Q: What does PW91 give for orthorhombic Mn1 O4 V1 (space group Cmmm, orthorhombic)?
A: The mean density of states in a window of roughly ±0.2 eV centred on E_F is 0.474 states/eV per atom, the electron spin polarization in an energy window around E_F is -20.00 % and the maximum site-projected spin moment is 2.601 μB.

Q: What does DFT-PBEsol give for tetragonal Al1 Bi2 O6 Ru1 (space group P4/mmm, tetragonal)?
A: The mean density of states in a window of roughly ±0.2 eV centred on E_F is 0.360 states/eV per atom.